Simulation summary

Formula  Symmetry  System  Functional  Remark  Defect formation enthalpy ΔHf [eV]
CoSi2  Fm-3m, no. 225  neutral silicon vacancy (V_Si), reference state for the removed atom: pure Si  r2SCAN meta-GGA  not checked against measurements  2.34